DFT-HSE06 predicts that amorphous InGaZnO$_4$ containing an H_i defect (168-atom sample no. 5, Fermi level at the conduction band minimum, against ½H2) (remark: a learned potential made the glass; not checked against measurements; includes a lasting rearrangement of the glass) has a formation energy at the most stable site (charge -1, as a hydroxyl beside two trapped electrons) of -0.48 eV.